Simulation summary

α-cristobalite SiO₂ (101) with a trimethylsiloxy grafting density of 2.4 nm⁻² and a surface OH density of 2.4 nm⁻², O atom (bonded to C and Al) of intact adsorbed AlMe2(OiPr), adsorbed at a surface density of 0.61 × 10¹⁴ per cm²
functional: r2SCAN on r2SCAN+rVV10 geometries
remark: one of several forms of this termination
Bader atomic charge q(O) in the electronic ground state: -1.40 e
O Bader charge (core-hole state, incl. hole charge): -0.78 e
Bader electrons gained by the adsorbate upon core-hole creation (overestimates the charge transfer): 0.10

hydroxylated monoclinic HfO2(-111), with 2.3 terminal OH and 2.3 bridging OH per nm², surface O atom (bonded to 2 Hf, and to B of the adsorbate; 0.6 Å below the adsorbate-free surface's top heavy atom) beside intact adsorbed BCl3, coverage 0.76 per nm²
functional: r2SCAN on r2SCAN+rVV10 geometries
remark: a bond of the surface opens
Bader atomic charge q(O) in the electronic ground state: -1.50 e
O Bader charge (core-hole state, incl. hole charge): -0.89 e